[DFT-r2SCAN] Sr2ZnMoO6 (space group P21/c): net magnetic moment μ = 0.0 μ_B/atom
[DFT-r2SCAN] La2Ru5B4 (space group Fmmm): net magnetic moment μ = 0.0 μ_B/atom